First-principles data

DFT-r2SCAN run on Na3Ir4Ge4 (space group I-43m), (110) surface finished: electron work function = 3.36 eV